K2ZrTe3 (C2/m) | r2SCAN+rVV10 | atomic volume: 34.8 Å^3/atom